Relaxed structures from a DFT study of these cases:
- V on Si's site with added H near the interface of nitrided SiO2 on the polar faces of 4H-SiC
- V on Si's site near the interface of nitrided SiO2 on the polar faces of 4H-SiC

They can include metastable forms and reference structures, such as a clean host or a free molecule. Learned potentials proposed many of the starting structures, and made any amorphous part.

A periodic cell (C83H4N13O62Si121V, charge +1, net moment 1 μB), relaxed in r2SCAN:
284
Lattice="11.0972 0 0 -0.4268 11.089 0 -0.4669 -0.38 26.8402" pbc="T T T"
C 7.978 0.708 0.545
C 2.018 2.065 0.716
C 3.278 7.295 0.695
C 0.201 7.956 0.686
C 10.121 2.946 0.796
C 6.334 6.522 0.756
N 4.997 1.384 0.926
C 1.208 5.065 0.866
N 8.367 8.794 0.89
N 5.397 9.574 0.87
N 2.442 10.257 0.946
N 10.536 10.978 0.901
N 7.086 3.614 0.973
N 4.184 4.291 0.977
N 9.243 5.832 1.01
Si 9.72 1.143 1.304
Si 6.673 1.908 1.347
Si 5.02 7.86 1.276
Si 1.986 8.558 1.33
Si 10.039 9.296 1.291
Si 7.096 10.016 1.25
Si 1.569 0.332 1.357
Si 3.748 2.595 1.358
Si 0.755 3.338 1.422
Si 8.769 4.143 1.425
Si 5.834 4.784 1.432
Si 2.936 5.522 1.425
Si 8.041 7.084 1.401
Si 4.131 10.765 1.359
Si -0.165 6.257 1.463
C 9.675 1.141 3.214
C 6.701 1.862 3.243
C 4.985 7.78 3.2
C 1.985 8.505 3.233
C 10.118 9.246 3.212
C 7.12 10.036 3.188
C 1.57 0.385 3.253
C 3.705 2.598 3.261
C 0.737 3.341 3.293
C 8.822 4.095 3.297
C 5.847 4.836 3.302
C 2.874 5.572 3.297
C -0.126 6.296 3.318
C 7.972 7.065 3.28
C 4.134 10.74 3.253
Si 8.829 10.494 3.84
Si 6.267 0.147 3.876
Si 3.279 0.876 3.887
Si 0.291 1.612 3.878
Si 8.397 2.361 3.882
Si 5.419 3.097 3.892
Si 2.445 3.837 3.907
Si 10.537 4.57 3.914
Si 7.548 5.336 3.916
Si 4.576 6.07 3.901
Si 1.584 6.795 3.906
Si 9.682 7.545 3.9
Si 6.691 8.305 3.856
Si 3.703 9.013 3.861
Si 0.714 9.745 3.869
C 6.265 0.144 5.788
C 3.282 0.88 5.791
C 0.29 1.616 5.777
C 8.401 2.36 5.78
C 5.426 3.101 5.786
C 2.439 3.842 5.795
C 10.537 4.58 5.797
C 7.549 5.333 5.802
C 4.573 6.07 5.795
C 1.581 6.801 5.805
C 9.679 7.544 5.791
C 6.687 8.289 5.771
C 3.703 9.011 5.779
C 0.719 9.744 5.777
C 8.827 10.487 5.753
Si 1.572 0.379 6.386
Si 9.676 1.12 6.378
Si 6.698 1.867 6.409
Si 3.724 2.61 6.396
Si 0.723 3.349 6.39
Si 8.823 4.093 6.398
Si 5.845 4.832 6.415
Si 2.87 5.57 6.41
Si -0.137 6.313 6.403
Si 7.97 7.057 6.412
Si 4.989 7.79 6.413
Si 2.001 8.523 6.42
Si 10.106 9.263 6.399
Si 7.121 10.004 6.4
Si 4.13 10.735 6.411
C 1.567 0.384 8.292
C 9.672 1.118 8.263
C 6.697 1.869 8.307
C 3.734 2.614 8.282
C 0.72 3.357 8.275
C 8.818 4.098 8.277
C 5.843 4.828 8.311
C 2.872 5.569 8.296
C -0.141 6.319 8.287
C 7.975 7.051 8.312
C 4.988 7.783 8.314
C 2 8.527 8.341
C 10.109 9.263 8.301
C 7.12 10 8.303
C 4.124 10.733 8.333
Si 2.025 2.121 8.841
Si -0.152 -0.098 8.899
Si 7.974 0.635 8.928
Si 4.993 1.376 8.938
Si 10.081 2.849 8.855
Si 7.124 3.6 8.934
Si 4.143 4.336 8.947
Si 1.156 5.111 8.883
Si 9.26 5.812 8.93
Si 6.269 6.55 8.945
Si 0.281 8.028 8.948
Si 8.404 8.775 8.94
Si 5.419 9.496 8.947
Si 2.408 10.256 8.944
Si 3.289 7.282 8.955
C 2.081 2.187 10.69
C 10.081 2.845 10.711
C 10.89 -0.122 10.794
C 7.972 0.635 10.834
C 4.995 1.367 10.841
C 7.136 3.6 10.834
C 1.161 5.13 10.754
C 9.268 5.804 10.837
C 6.278 6.543 10.845
C 8.415 8.77 10.841
C 4.159 4.331 10.864
C 3.295 7.247 10.865
C 0.28 8.019 10.863
C 5.438 9.472 10.851
C 2.479 10.176 10.906
Si 0.711 3.383 11.151
Si 8.857 4.073 11.445
Si 7.986 7.043 11.45
V 1.422 0.593 11.491
Si 9.668 1.168 11.451
Si 6.7 1.884 11.457
Si 3.734 2.615 11.487
Si 5.871 4.827 11.491
Si 2.851 5.527 11.502
Si -0.133 6.28 11.501
Si 4.997 7.742 11.509
Si 1.989 8.406 11.509
Si 10.109 9.258 11.498
Si 7.135 9.994 11.471
Si 4.226 10.726 11.488
H 2.138 10.495 11.944
C 0.744 3.298 12.878
C 9.722 1.17 13.344
C 6.685 1.883 13.325
C 7.998 7.054 13.314
C 3.691 2.603 13.393
C 8.901 4.048 13.364
C 5.906 4.829 13.403
C 2.825 5.495 13.436
C -0.128 6.246 13.45
C 4.972 7.716 13.427
C 1.97 8.474 13.385
C 10.116 9.306 13.402
C 7.115 10.006 13.357
C 4.144 10.708 13.373
C 1.585 0.414 13.622
Si 0.354 1.828 13.95
Si 8.405 2.36 13.945
Si 2.216 3.731 13.903
Si -0.377 4.378 13.906
Si 7.662 5.329 13.942
Si 6.266 0.16 13.977
Si 5.43 3.128 14.016
Si 9.674 7.575 13.98
Si 6.702 8.259 13.991
Si 3.689 8.971 13.952
Si 8.807 10.549 13.965
Si 3.339 0.884 14.062
Si 4.554 5.956 14.072
Si 1.566 6.718 14.109
Si 0.717 9.732 14.119
C 0.73 3.323 15.203
H 6.71 8.255 15.471
O 8.407 2.192 15.582
O 7.952 5.444 15.554
O 3.481 8.933 15.57
O 8.575 10.741 15.597
N 6.325 0.412 15.714
O 3.674 0.971 15.673
O 4.55 5.676 15.708
N 9.502 7.767 15.688
N 5.396 3.109 15.77
N 1.636 6.774 15.88
N 0.737 9.397 15.852
Si 7.947 0.755 16.223
Si 5.091 1.473 16.332
H 0.71 3.31 16.291
Si 2.138 8.414 16.327
Si 8.987 6.309 16.454
O 10.359 5.43 16.707
Si -0.626 8.759 16.733
Si 5.016 4.5 16.756
Si 0.612 6.235 17.203
O 6.125 5.179 17.729
O 0.029 7.663 17.746
O 7.936 0.873 17.797
O 3.913 3.927 17.838
O 8.228 6.766 17.772
O 2.608 8.386 17.846
O 4.944 1.534 17.944
O 9.753 9.676 17.851
Si 6.876 6.353 18.548
O 1.161 5.636 18.625
O 5.962 7.683 18.698
O 0.286 0.638 18.83
Si 4.003 2.593 18.775
O 2.528 1.97 18.963
Si 10.012 10.465 19.238
Si 7.626 0.388 19.304
O 6.031 10.345 19.334
Si 2.476 8.839 19.381
O 2.076 10.404 19.365
Si 1.729 0.725 19.572
O 9.007 -0.243 19.813
Si 5.543 8.84 19.757
O 7.434 5.812 19.954
Si 0.684 6.362 20.044
O 3.954 8.774 20.016
O 10.143 6.212 20.126
O 1.436 7.821 20.108
O 7.411 1.739 20.156
O 4.619 2.83 20.237
O -0.372 9.798 20.57
Si 8.806 5.522 20.77
O 8.926 3.896 20.882
O 1.428 0.85 21.172
O 6.243 8.447 21.151
Si 7.918 2.714 21.362
O 1.193 5.635 21.404
Si 5.124 2.625 21.758
Si 0.212 10.667 21.837
O 6.546 3.388 21.924
O 5.426 1.077 22.155
O 8.573 6.149 22.231
O 7.588 10.434 22.172
O 8.653 1.84 22.515
Si 6.603 9.209 22.514
O 10.526 0.045 22.776
O 3.98 3.127 22.767
O 1.261 9.898 22.806
Si 8.972 0.33 23.01
Si 1.292 5.78 23.007
O 5.297 9.808 23.246
O 2.347 6.923 23.445
Si 5.271 0.237 23.531
Si 7.724 6.618 23.501
O 7.332 8.172 23.47
O 1.825 4.376 23.574
O 6.391 5.712 23.667
O -0.102 6.135 23.734
O 3.711 0.228 23.876
Si 3.182 3.666 24.053
Si 2.031 10.357 24.164
O 8.627 0.015 24.58
O 4.585 7.322 24.71
O 6.135 0.866 24.773
O 4.197 4.683 24.796
Si 5.293 5.866 24.832
O 8.628 6.536 24.82
Si 2.987 7.526 24.792
O 2.567 9.06 24.943
O 1.497 0.131 25.13
O 2.649 2.533 25.081
Si 10.121 6.056 25.093
O -0.061 2.161 25.207
O 8.259 2.374 25.35
Si 7.595 0.869 25.507
O 9.979 4.474 25.464
Si 1.417 1.654 25.677
Si 9.727 2.916 25.814
O 2.516 6.702 26.122
O -0.292 7.151 26.12
O 6.133 5.866 26.21
H 0.786 4.691 26.616

A periodic cell (C83H4N13O62Si121V, net moment 2 μB), relaxed in r2SCAN:
284
Lattice="11.0972 0 0 -0.4268 11.089 0 -0.4669 -0.38 26.8402" pbc="T T T"
C 7.98 0.706 0.544
C 2.02 2.062 0.717
C 3.28 7.292 0.695
C 0.203 7.953 0.686
C 10.123 2.944 0.797
C 6.334 6.519 0.756
N 4.998 1.381 0.923
C 1.209 5.061 0.863
N 8.368 8.79 0.886
N 5.399 9.57 0.866
N 2.443 10.254 0.943
N 10.537 10.975 0.898
N 7.088 3.612 0.97
N 4.186 4.287 0.973
N 9.244 5.829 1.004
Si 9.723 1.14 1.308
Si 6.674 1.907 1.349
Si 5.021 7.857 1.28
Si 1.988 8.555 1.332
Si 10.04 9.293 1.294
Si 7.097 10.012 1.253
Si 1.57 0.328 1.362
Si 3.751 2.592 1.363
Si 0.757 3.336 1.426
Si 8.77 4.14 1.429
Si 5.835 4.78 1.436
Si 2.938 5.518 1.427
Si 8.042 7.08 1.402
Si 4.132 10.762 1.362
Si -0.165 6.254 1.464
C 9.677 1.139 3.213
C 6.702 1.861 3.241
C 4.987 7.777 3.197
C 1.986 8.501 3.229
C 10.119 9.243 3.208
C 7.122 10.033 3.183
C 4.136 10.738 3.25
C 1.571 0.382 3.251
C 3.705 2.595 3.26
C 0.739 3.338 3.293
C 8.824 4.093 3.296
C 5.848 4.831 3.303
C 2.876 5.567 3.294
C -0.126 6.291 3.314
C 7.973 7.061 3.276
Si 8.83 10.491 3.843
Si 6.271 0.145 3.876
Si 3.28 0.873 3.893
Si 0.294 1.608 3.885
Si 8.399 2.358 3.886
Si 5.418 3.093 3.901
Si 2.447 3.832 3.913
Si 10.54 4.565 3.919
Si 7.549 5.333 3.919
Si 4.577 6.067 3.905
Si 1.585 6.789 3.905
Si 9.683 7.542 3.901
Si 6.693 8.302 3.858
Si 3.705 9.01 3.863
Si 0.715 9.742 3.873
C 8.83 10.485 5.749
C 6.272 0.143 5.777
C 3.283 0.876 5.79
C 0.294 1.611 5.779
C 8.402 2.358 5.778
C 5.421 3.097 5.793
C 2.441 3.838 5.798
C 10.54 4.574 5.799
C 7.549 5.329 5.8
C 4.574 6.069 5.793
C 1.581 6.792 5.793
C 9.68 7.539 5.785
C 6.689 8.288 5.768
C 3.706 9.008 5.771
C 0.721 9.739 5.772
Si 1.574 0.372 6.402
Si 9.679 1.117 6.386
Si 6.699 1.864 6.415
Si 3.716 2.602 6.418
Si 0.727 3.342 6.404
Si 8.824 4.09 6.402
Si 5.844 4.829 6.42
Si 2.871 5.567 6.413
Si -0.136 6.31 6.404
Si 7.971 7.054 6.414
Si 4.989 7.79 6.417
Si 2.002 8.513 6.415
Si 10.108 9.259 6.402
Si 7.124 10.004 6.404
Si 4.14 10.734 6.407
C 1.574 0.361 8.296
C 9.676 1.117 8.26
C 6.696 1.869 8.306
C 3.713 2.604 8.308
C 0.725 3.347 8.288
C 8.818 4.098 8.275
C 5.84 4.826 8.31
C 2.875 5.567 8.294
C -0.142 6.318 8.281
C 7.974 7.049 8.308
C 4.99 7.785 8.312
C 2.002 8.507 8.308
C 10.108 9.257 8.29
C 7.125 10.001 8.301
C 4.144 10.733 8.3
Si -0.149 -0.109 8.924
Si 7.979 0.637 8.935
Si 4.99 1.369 8.943
Si 2.002 2.078 8.882
Si 10.081 2.846 8.857
Si 7.124 3.599 8.935
Si 1.159 5.116 8.881
Si 9.26 5.813 8.93
Si 6.268 6.552 8.946
Si 0.287 8.033 8.945
Si 8.407 8.774 8.941
Si 2.446 10.221 8.945
Si 4.14 4.333 8.952
Si 3.287 7.284 8.957
Si 5.421 9.503 8.952
C 2.08 2.225 10.74
C 10.089 2.856 10.709
C 1.161 5.179 10.747
C 10.87 -0.131 10.782
C 7.978 0.65 10.835
C 4.993 1.372 10.841
C 7.136 3.606 10.832
C 9.268 5.812 10.835
C 6.277 6.552 10.843
C 8.402 8.766 10.838
C 2.529 10.128 10.811
C 4.167 4.35 10.863
C 3.295 7.256 10.867
C 0.277 8.039 10.859
C 5.437 9.491 10.857
Si 0.693 3.46 11.141
Si 9.707 1.155 11.434
Si 8.859 4.077 11.441
Si 7.983 7.05 11.447
Si 6.7 1.881 11.451
Si 3.76 2.64 11.483
Si 5.875 4.84 11.486
Si 2.857 5.55 11.499
Si -0.133 6.316 11.495
Si 4.994 7.761 11.502
Si 2 8.47 11.495
Si 10.093 9.278 11.478
Si 7.131 10.007 11.465
Si 4.157 10.724 11.478
V 1.564 0.185 11.601
H 1.631 1.887 11.7
C 0.736 3.335 12.872
C 9.732 1.182 13.336
C 6.686 1.893 13.322
C 7.998 7.064 13.314
C 3.688 2.616 13.395
C 8.901 4.06 13.361
C 5.905 4.84 13.399
C 2.827 5.514 13.433
C -0.13 6.264 13.446
C 4.971 7.733 13.426
C 1.965 8.495 13.392
C 10.12 9.319 13.404
C 7.119 10.019 13.355
C 4.135 10.722 13.381
C 1.584 0.419 13.724
Si 0.363 1.843 13.94
Si 8.414 2.366 13.932
Si 2.212 3.753 13.898
Si -0.376 4.397 13.905
Si 7.661 5.337 13.935
Si 6.263 0.168 13.965
Si 5.43 3.137 14.008
Si 9.676 7.591 13.975
Si 6.702 8.274 13.984
Si 3.682 8.989 13.951
Si 8.817 10.564 13.955
Si 3.329 0.893 14.082
Si 4.555 5.973 14.064
Si 1.564 6.736 14.097
Si 0.717 9.752 14.152
C 0.726 3.346 15.196
H 6.714 8.267 15.466
O 8.415 2.202 15.574
O 7.941 5.447 15.553
O 3.483 8.925 15.577
O 8.588 10.748 15.595
N 6.338 0.42 15.71
O 3.694 0.993 15.693
O 4.553 5.688 15.706
N 9.505 7.762 15.691
N 5.412 3.122 15.768
N 1.63 6.764 15.88
N 0.738 9.379 15.885
Si 7.959 0.763 16.208
Si 5.115 1.486 16.329
H 0.712 3.325 16.285
Si 2.141 8.399 16.327
Si 8.983 6.306 16.447
Si 5.017 4.506 16.744
O 10.349 5.421 16.716
Si -0.625 8.742 16.744
Si 0.607 6.224 17.197
O 6.118 5.181 17.736
O 7.952 0.878 17.788
O 3.913 3.931 17.831
O 8.229 6.761 17.773
O 0.02 7.643 17.764
O 2.617 8.354 17.85
O 4.977 1.55 17.948
O 9.744 9.657 17.865
Si 6.876 6.355 18.542
O 1.159 5.623 18.624
O 5.964 7.687 18.696
O 0.29 0.631 18.823
Si 4.012 2.596 18.762
O 2.542 1.955 18.947
Si 10.011 10.462 19.236
Si 7.632 0.395 19.288
O 6.039 10.348 19.329
Si 2.481 8.825 19.374
O 2.074 10.389 19.353
Si 1.738 0.715 19.555
O 9.013 -0.225 19.816
Si 5.547 8.845 19.751
O 7.429 5.818 19.956
Si 0.684 6.357 20.035
O 3.959 8.779 20.018
O 7.404 1.742 20.149
O 10.141 6.212 20.129
O 1.442 7.813 20.114
O 4.609 2.836 20.236
O -0.375 9.799 20.573
Si 8.802 5.524 20.765
O 8.921 3.896 20.877
O 6.248 8.451 21.146
O 1.441 0.847 21.158
Si 7.912 2.714 21.354
O 1.188 5.629 21.4
Si 5.119 2.626 21.751
Si 0.217 10.673 21.83
O 6.541 3.388 21.919
O 5.424 1.078 22.15
O 8.572 6.144 22.23
O 7.602 10.428 22.173
O 8.646 1.841 22.509
Si 6.609 9.209 22.51
O 10.534 0.063 22.769
O 3.978 3.124 22.766
O 1.262 9.903 22.803
Si 8.977 0.334 23.007
Si 1.287 5.778 23.001
O 5.304 9.811 23.242
O 2.342 6.921 23.442
Si 5.275 0.239 23.528
Si 7.723 6.613 23.5
O 7.33 8.166 23.468
O 1.822 4.374 23.57
O 6.39 5.707 23.666
O -0.105 6.132 23.732
O 3.716 0.226 23.875
Si 3.179 3.664 24.051
Si 2.033 10.358 24.162
O 8.633 0.017 24.576
O 4.583 7.32 24.694
O 6.142 0.867 24.768
O 4.195 4.683 24.791
Si 5.291 5.865 24.831
O 8.628 6.533 24.818
Si 2.985 7.523 24.788
O 2.567 9.058 24.935
O 1.5 0.131 25.127
O 2.647 2.531 25.078
Si 10.121 6.053 25.094
O -0.059 2.159 25.207
O 8.263 2.373 25.347
Si 7.6 0.868 25.509
O 9.98 4.47 25.459
Si 1.417 1.652 25.682
Si 9.729 2.913 25.818
O 2.521 6.7 26.118
O -0.291 7.149 26.116
O 6.129 5.869 26.207
H 0.788 4.686 26.614

A periodic cell (C83H4N13O62Si121V, net moment 2 μB), relaxed in r2SCAN:
284
Lattice="11.0972 0 0 -0.4268 11.089 0 -0.4669 -0.38 26.8402" pbc="T T T"
C 7.985 0.708 0.543
C 2.023 2.065 0.716
C 3.284 7.295 0.694
C 0.206 7.956 0.687
C 10.127 2.946 0.796
C 6.339 6.524 0.755
N 5.003 1.384 0.922
C 1.212 5.065 0.864
N 8.373 8.793 0.888
N 5.404 9.573 0.866
N 2.447 10.257 0.942
N 10.541 10.978 0.898
N 7.092 3.615 0.968
N 4.19 4.291 0.971
N 9.247 5.831 1.006
Si 9.727 1.142 1.308
Si 6.679 1.909 1.348
Si 5.025 7.86 1.28
Si 1.992 8.558 1.332
Si 10.044 9.296 1.296
Si 7.102 10.014 1.254
Si 1.574 0.331 1.362
Si 3.755 2.595 1.361
Si 0.761 3.339 1.425
Si 8.773 4.142 1.429
Si 5.839 4.785 1.433
Si 2.942 5.522 1.425
Si 8.047 7.084 1.405
Si 4.137 10.765 1.361
Si -0.161 6.257 1.465
C 9.682 1.14 3.214
C 6.709 1.863 3.239
C 4.991 7.78 3.197
C 1.99 8.504 3.23
C 10.123 9.247 3.212
C 7.127 10.036 3.185
C 4.14 10.74 3.248
C 1.575 0.385 3.251
C 3.711 2.598 3.257
C 0.742 3.341 3.292
C 8.827 4.094 3.296
C 5.853 4.837 3.299
C 2.88 5.571 3.292
C -0.123 6.296 3.316
C 7.978 7.065 3.279
Si 8.835 10.494 3.847
Si 6.275 0.147 3.875
Si 3.285 0.876 3.89
Si 0.297 1.611 3.885
Si 8.406 2.359 3.889
Si 5.426 3.097 3.893
Si 2.451 3.837 3.909
Si 10.543 4.57 3.918
Si 7.554 5.336 3.919
Si 4.58 6.07 3.904
Si 1.588 6.793 3.906
Si 9.688 7.548 3.906
Si 6.696 8.305 3.859
Si 3.708 9.013 3.863
Si 0.719 9.746 3.875
C 6.276 0.145 5.777
C 3.289 0.88 5.785
C 0.298 1.614 5.779
C 8.412 2.357 5.785
C 5.435 3.102 5.778
C 2.445 3.842 5.791
C 10.542 4.58 5.794
C 7.555 5.333 5.799
C 4.577 6.07 5.792
C 1.584 6.795 5.795
C 9.686 7.548 5.795
C 6.691 8.29 5.769
C 3.708 9.01 5.771
C 0.725 9.744 5.776
C 8.834 10.488 5.757
Si 1.581 0.378 6.401
Si 9.69 1.116 6.397
Si 6.704 1.867 6.411
Si 3.732 2.61 6.397
Si 0.729 3.348 6.396
Si 8.829 4.093 6.403
Si 5.85 4.832 6.417
Si 2.872 5.569 6.414
Si -0.132 6.312 6.408
Si 7.975 7.057 6.415
Si 4.99 7.791 6.417
Si 2.005 8.516 6.417
Si 10.116 9.269 6.415
Si 7.126 10.005 6.404
Si 4.143 10.736 6.407
C 1.594 0.38 8.295
C 9.691 1.108 8.288
C 6.703 1.871 8.302
C 3.745 2.617 8.266
C 0.723 3.355 8.269
C 8.822 4.098 8.277
C 5.847 4.831 8.307
C 2.873 5.568 8.296
C -0.139 6.319 8.286
C 7.977 7.053 8.309
C 4.988 7.784 8.312
C 2.001 8.512 8.311
C 10.119 9.276 8.32
C 7.125 10.001 8.301
C 4.146 10.734 8.3
Si -0.1 -0.09 8.938
Si 7.974 0.636 8.932
Si 4.991 1.374 8.935
Si 2.042 2.123 8.858
Si 10.09 2.851 8.863
Si 7.126 3.601 8.935
Si 4.145 4.336 8.946
Si 1.156 5.106 8.892
Si 9.262 5.813 8.931
Si 6.268 6.554 8.945
Si 8.405 8.777 8.94
Si 5.418 9.501 8.949
Si 3.282 7.285 8.961
Si 0.291 8.029 8.951
Si 2.447 10.228 8.95
C 2.09 2.232 10.669
C 10.076 2.846 10.714
C 7.936 0.642 10.829
C 4.977 1.374 10.838
C 7.13 3.603 10.832
C 1.148 5.129 10.758
C 9.261 5.809 10.836
C 6.266 6.548 10.842
C 8.381 8.757 10.835
C 2.51 10.16 10.819
C 10.839 -0.13 10.859
C 4.162 4.354 10.86
C 3.272 7.265 10.87
C 0.27 8.027 10.861
C 5.428 9.481 10.854
Si 0.728 3.356 11.152
Si 9.614 1.183 11.438
Si 8.855 4.074 11.441
Si 7.968 7.038 11.447
Si 6.672 1.885 11.451
Si 3.717 2.641 11.465
Si 5.864 4.835 11.485
Si 2.838 5.544 11.495
Si -0.131 6.286 11.494
Si 4.977 7.753 11.501
Si 1.98 8.5 11.498
Si 10.059 9.213 11.486
Si 7.111 9.997 11.467
Si 4.159 10.718 11.476
V 1.799 0.511 11.589
H 0.216 0.011 11.872
C 0.735 3.298 12.881
C 9.71 1.172 13.334
C 6.675 1.887 13.323
C 7.988 7.055 13.314
C 3.677 2.604 13.395
C 8.894 4.052 13.361
C 5.896 4.833 13.4
C 2.817 5.501 13.433
C -0.137 6.251 13.446
C 4.959 7.724 13.424
C 1.956 8.488 13.391
C 10.105 9.304 13.4
C 7.104 10.009 13.355
C 4.128 10.716 13.383
C 1.581 0.417 13.727
Si 8.4 2.362 13.937
Si 2.203 3.736 13.902
Si -0.379 4.379 13.9
Si 7.652 5.328 13.937
Si 3.672 8.982 13.95
Si 6.253 0.163 13.969
Si 0.353 1.829 13.953
Si 5.418 3.13 14.005
Si 9.668 7.575 13.978
Si 6.689 8.262 13.984
Si 8.8 10.551 13.954
Si 3.325 0.885 14.098
Si 4.543 5.963 14.063
Si 1.558 6.727 14.095
Si 0.712 9.744 14.135
C 0.714 3.335 15.205
H 6.703 8.258 15.465
O 8.408 2.196 15.578
O 7.937 5.441 15.554
O 3.476 8.923 15.575
O 8.582 10.739 15.593
N 6.334 0.414 15.713
O 3.694 0.986 15.706
O 4.547 5.684 15.705
N 9.497 7.756 15.691
N 5.407 3.119 15.767
N 1.624 6.763 15.879
N 0.728 9.379 15.873
Si 7.955 0.755 16.21
Si 5.115 1.485 16.335
H 0.692 3.327 16.294
Si 2.131 8.4 16.322
Si 8.979 6.299 16.449
Si 5.012 4.504 16.744
O 10.345 5.418 16.72
Si -0.631 8.741 16.739
Si 0.603 6.223 17.196
O 6.114 5.178 17.736
O 7.952 0.87 17.79
O 3.91 3.929 17.832
O 8.226 6.756 17.774
O 0.016 7.644 17.76
O 2.606 8.361 17.846
O 9.741 9.657 17.861
O 4.981 1.552 17.954
Si 6.873 6.35 18.544
O 1.157 5.625 18.624
O 5.963 7.683 18.697
O 0.292 0.628 18.82
Si 4.013 2.596 18.765
O 2.543 1.955 18.95
Si 10.011 10.46 19.233
Si 7.632 0.391 19.291
O 6.039 10.345 19.333
Si 2.478 8.826 19.372
O 2.076 10.391 19.36
Si 1.737 0.716 19.556
O 9.014 -0.227 19.818
Si 5.545 8.842 19.752
O 7.427 5.813 19.957
Si 0.682 6.358 20.035
O 3.956 8.774 20.013
O 7.406 1.74 20.149
O 10.14 6.212 20.128
O 1.44 7.814 20.113
O 4.609 2.839 20.239
O -0.374 9.797 20.57
Si 8.802 5.523 20.765
O 8.924 3.895 20.877
O 6.242 8.448 21.149
O 1.434 0.85 21.158
Si 7.915 2.712 21.353
O 1.187 5.631 21.4
Si 5.122 2.627 21.753
Si 0.216 10.671 21.829
O 6.545 3.388 21.919
O 5.426 1.079 22.151
O 8.573 6.144 22.23
O 7.598 10.428 22.172
O 8.649 1.839 22.507
Si 6.607 9.208 22.511
O 10.533 0.056 22.77
O 3.983 3.126 22.769
O 1.265 9.905 22.801
Si 8.977 0.332 23.006
Si 1.289 5.78 23.001
O 5.303 9.812 23.244
O 2.343 6.923 23.441
Si 5.276 0.241 23.529
Si 7.725 6.614 23.5
O 7.331 8.167 23.468
O 1.826 4.377 23.57
O 6.392 5.707 23.666
O -0.103 6.133 23.733
O 3.717 0.23 23.875
Si 3.182 3.667 24.053
Si 2.035 10.361 24.16
O 8.633 0.016 24.575
O 4.585 7.323 24.692
O 6.144 0.868 24.768
O 4.198 4.686 24.794
Si 5.294 5.868 24.831
O 8.63 6.535 24.817
Si 2.987 7.526 24.787
O 2.57 9.061 24.934
O 1.501 0.134 25.125
O 2.65 2.534 25.078
Si 10.123 6.056 25.095
O -0.056 2.162 25.206
O 8.266 2.373 25.346
Si 7.602 0.869 25.509
O 9.981 4.473 25.46
Si 1.42 1.655 25.681
Si 9.732 2.915 25.818
O 2.523 6.705 26.117
O -0.29 7.152 26.117
O 6.133 5.876 26.206
H 0.789 4.691 26.614
